First-principles data

Task: estimate the PET-OMat-S (machine-learned potential) result for La2Co17 [R-3m].
Answer: lowest optical phonon at the zone centre (negative if imaginary) 78.91 cm⁻¹

Q: What does mBEEF give for ε-Fe3Ge (spins up-up-down-down)?
A: The calculated band gap is 0.00 eV.